AuBr4Cl2Cs2Cu (space group No. 139), neutral vacancy on the Cs sublattice, 30-atom cell
functional: GGA-PBEsol
remark: doubtful
total spin moment m_s of the cell: 0.095 μ_B
highest spin moment of any atom: 0.040 μ_B

ordered Mg2Zn0.5Cd0.5Zr2 (space group No. 65)
functional: SG4
calculated E_gap: 0.00 eV

RbNa2Au3BiSb (space group R3m)
functional: r²SCAN
ΔE_f: -0.45 eV/atom

(001)-oriented SbTaTi surface (space group No. 139), 7.1 Å film
functional: PBEsol+DMFT
largest local d moment surviving at long times in the paramagnet: 0.286 μ_B
largest instantaneous d-shell moment m_inst: 1.675 μ_B
effective mass enhancement: 1.252

Lu4Zr3O12 (space group P1), Sc substituting for Lu (site 4 of 4), 25% Sc
functional: TM
calculated maximum bandgap in the neighbourhood of the Fermi energy: 4.233 eV
calculated occupied-unoccupied gap: 4.233 eV

(100)-oriented CuO2Rb surface (space group No. 63), 9.7 Å film
functional: vdW-DF3-opt2
remark: doubtful: it includes the strain energy of another functional's geometry
specific surface energy: 0.31 J/m²

BaO4W (space group No. 15)
functional: RS-DDH
calculated maximum bandgap in the neighbourhood of the Fermi energy: 7.667 eV
calculated occupied-unoccupied gap: 7.667 eV

CuMgSb (space group No. 62), Sn incorporated on the Sb sublattice, 1 in 16
functional: GGA-PBEsol
substitutional energy: 0.24 eV

Ga2InPd8 (space group No. 71)
functional: GGA-PBEsol
cell volume per atom: 15.2 Å³/atom

Cr5W4 (space group No. 139)
functional: GGA-PBEsol
lowest Γ-point phonon frequency excluding acoustic modes (imaginary reported as negative): 114.4 cm⁻¹

ordered Zr0.5Ti0.5VN2 (space group No. 166)
functional: SevenNet-0 (machine-learned potential)
compression modulus: 247 GPa

(010)-oriented GeHf2NiSi surface (space group No. 12), 3.9 Å film
functional: GGA-PBEsol
WF: 4.45 eV

La2Te3MoO12 (space group Pnma), Bi substituting for Te (6-fold site), 1 in 12
functional: AM05
remark: doubtful: it includes the strain energy of another functional's geometry
substitutional energy: 1.33 eV

(100)-oriented ordered HgSe0.5Te0.5 surface (space group No. 31), 6.7 Å film
functional: r²SCAN
specific surface energy: 0.18 J/m²

AgAuMg2 (space group No. 225)
functional: HSEsol
density of states N(E) averaged over approximately E_F ± 0.2 eV: 0.237 states/eV per atom
Fermi velocity averaged over the Fermi surface: 14.61 10⁵ m/s

β-Ti3Au (space group Pm-3n), W substituting for Au, 6.25% W
functional: GGA-PBEsol
density of states N(E) averaged over approximately E_F ± 0.4 eV: 1.142 states/eV per atom

Mo2NbSi6 (space group No. 21), vanadium incorporated on the Mo sublattice, 1 in 8
functional: HSE
remark: doubtful: the average over energy may be far from the value at the Fermi level itself, and can even change the other way
density of states N(E) averaged over approximately E_F ± 0.4 eV: 0.227 states/eV per atom

(110)-oriented Ag4Sn surface (space group No. 87), 13.8 Å film
functional: HSE
WF: 3.84 eV

chalcopyrite P2SnZn (space group No. 122), Zr incorporated on the Zn sublattice, 1 in 10
functional: DFT-LDA
remark: doubtful: the moment doesn't fit the electron count, so bands are partly filled on this k-mesh
total spin moment m_s of the cell: 1.759 μ_B
highest spin moment of any atom: 0.523 μ_B

Ti2MoAu (space group Fm-3m)
functional: EAM (force field)
cell volume per atom: 17.6 Å³/atom

FeSi2Zr6 (space group No. 157), neutral vacancy on the Si sublattice, 27-atom cell, from the pure elements
functional: GGA-PBEsol
formation energy: 3.68 eV

HfMgMnSe4 (space group No. 74)
functional: MGGAC
highest spin moment of any atom: 4.479 μ_B

IrScTi (space group No. 157), Mn incorporated on the Ti sublattice, 1 in 9
functional: MACE-MPA-0 (machine-learned potential)
substitutional energy: 0.45 eV

cadmoselite (CdSe), Ti incorporated on the Cd sublattice, 5.56% Ti
functional: GGA-PBEsol
remark: doubtful: the moment doesn't fit the electron count, so bands are partly filled on this k-mesh
total spin moment m_s of the cell: 1.75 μ_B
highest spin moment of any atom: 1.282 μ_B

AgGaSr2 (space group No. 38)
functional: MACE-MPA-0 (machine-learned potential)
remark: doubtful: it relaxed to a cell whose proportions differ from the given one's by over 8%
ΔE_f: -0.33 eV/atom

AlAuScZn, (110) film, about 9 Å thick, with Li for the outermost Zn
functional: r²SCAN
density of states N(E) averaged over approximately E_F ± 0.2 eV: 0.526 states/eV per atom

ordered CdS0.25Se0.75 (space group No. 38), neutral S on the Se site (site 1 of 2), 32-atom cell, from the pure elements
functional: GGA-PBEsol
formation energy: -0.13 eV

GeHf2Sb (space group No. 194), neutral vacancy on the Ge sublattice, 32-atom cell, from the pure elements
functional: TM
remark: doubtful: it includes the strain energy of another functional's geometry
formation energy: 3.70 eV

Ir2CoAl (space group P3m1), (11-20) surface, 5.4 Å film
functional: GGA-PBEsol
WF: 4.71 eV

ScPtSn, (110) film, about 9 Å thick
functional: GGA-PBEsol
unit-cell parameter a: 4.483 angstrom
cell length b: 6.340 angstrom
mean NN distance: 2.645 angstrom
separation of the outermost nuclei along the surface normal: 6.768 angstrom

(100)-oriented ordered Hg0.2Zn0.8S0.6Se0.4 surface (space group No. 44), 5.9 Å film
functional: r²SCAN
calculated E_gap: 1.94 eV

Ga2InRhSc4 (space group No. 166)
functional: GGA-PBEsol
density of states N(E) averaged over approximately E_F ± 0.2 eV: 0.521 states/eV per atom
polycrystalline shear modulus in the Voigt-Reuss-Hill approximation: 34.18 GPa
polycrystalline Young's modulus (Hill): 91.40 GPa
C11: 150.6 GPa
C12: 75.83 GPa
C13: 52.34 GPa